Calculated properties

| crystal | case | theory | remark | result |
|---|---|---|---|---|
| a-Al2O3 between two Mo(110) contacts (6.2 extra O/nm²) | interstitial O (3.5 Å into the amorphous Al2O3 from the electrode's outer plane; nearest its centre are O at 0.0 Å, Al at 1.7 Å and Al at 1.8 Å) in a stack | PBEsol on r2SCAN geometries | atoms' shifts narrowly missed their lab check; one small model of the interface; the stack has a lower, rebuilt form; includes a wider rearrangement of the stack | initial-state O 1s BE shift due to the defect for the atom with the lower of 2 distinct values 2.7 Å from its center -0.56 eV; initial-state O 1s core-level shift (CLS) in binding energy due to the defect for a single atom at 2.7 Å from its centre (higher in value of 2 inequivalent sites there) -0.20 eV; defect-induced Al 2p core-level binding-energy shift without final-state effects, for an individual atom 2.8 Å from the defect centre -0.39 eV; defect-induced O 1s core-level binding-energy shift without final-state effects, for an individual atom 2.9 Å from the defect centre -0.40 eV; initial-state O 1s core-electron binding energy shift (ΔCEBE) induced by the defect on one atom lying 3.0 Å from its centre, the 3rd of 3 classes at that radius from highest to lowest value -0.28 eV; initial-state O 1s binding-energy shift caused by the defect (mean over 2 atoms 3.0 Å from the defect's centre, the 2nd highest in value of 3 sorts there) -0.17 eV |
| amorphous Al2O3 capped with amorphous HfO2 | O vacancy (charge 0; 0.3 Å into the amorphous Al2O3 from the interface; nearest its centre are Al at 1.6 Å, Hf at 1.8 Å and Hf at 2.1 Å) in a stack | PBEsol on HSE06 geometries | atoms' shifts narrowly missed their lab check; one small model of the interface | defect-induced O 1s core-level binding-energy shift without final-state effects, for an individual atom 3.5 Å from the defect centre -0.07 eV; defect-induced Hf 4f core-level binding-energy shift without final-state effects, for an individual atom 3.5 Å from the defect centre -0.04 eV; defect-induced Al 2p core-level binding-energy shift without final-state effects, for an individual atom 3.6 Å from the defect centre 0.06 eV |